DFT results

monoclinic TiBrClI [P2_1/m] was studied in r2SCAN+D3(BJ) (remark: doubtful: it includes the strain energy of another functional's geometry), where its ΔEf equals -1.57 eV atom⁻¹.
Within PET-OMAD-S+D3(BJ) (machine-learned potential), monoclinic CuAg3Cd2Si2S4Te4 [C2] is found to have a ΔEf of -0.24 eV atom⁻¹.
tetragonal ordered PdPtSi0.75Ge0.25 [I4mm] was studied in MACE-MPA-0 (machine-learned potential), where its ΔEf equals -0.59 eV atom⁻¹.
cubic InAu3 [Fm-3m] was studied in PBEsol+SOC (remark: doubtful: it includes the strain energy of another functional's geometry), where its ΔEf equals -0.08 eV atom⁻¹.
orthorhombic SrPbGeSe4 [Ama2] was studied in GGA-PBEsol, where its ΔEf equals -0.86 eV atom⁻¹.
CaAgF4 [I41/a] was studied in GGA-PBEsol, where its ΔEf equals -2.43 eV atom⁻¹.
Within GGA-PBEsol, monoclinic IrRhAl6 [C2/m] is found to have a ΔEf of -0.65 eV atom⁻¹.
Within AM05, TiRhPtZn [I-4m2] (remark: doubtful: it includes the strain energy of another functional's geometry) is found to have a ΔEf of -0.81 eV atom⁻¹.
Within PET-OMAD-S (machine-learned potential), TiNb4 [C2/m] is found to have a ΔEf of 0.02 eV atom⁻¹.
Mg3CdSc6Ag2 [I4mm] was studied in MACE-MPA-0 (machine-learned potential), where its ΔEf equals -0.16 eV atom⁻¹.
monoclinic Ag3HfF7 [Cm] was studied in HSE06, where its ΔEf equals -2.42 eV atom⁻¹.
Within PET-OMAD-S (machine-learned potential), monoclinic NbPt4Pd2 [C2/m] is found to have a ΔEf of -0.40 eV atom⁻¹.
monoclinic KYSiSe3S [P2_1] was studied in GGA-PBEsol, where its ΔEf equals -1.29 eV atom⁻¹.
Within SevenNet-0 (machine-learned potential), tetragonal Ti2Nb3N5 [I4/mmm] is found to have a ΔEf of -1.29 eV atom⁻¹.
Within r2SCAN+rVV10, Y3Co2Ni [P4/mmm] is found to have a ΔEf of -0.20 eV atom⁻¹.
Within BEEF-vdW, monoclinic NiSiO3 [C2/c] (remark: doubtful: it includes the strain energy of another functional's geometry) is found to have a ΔEf of -1.94 eV atom⁻¹.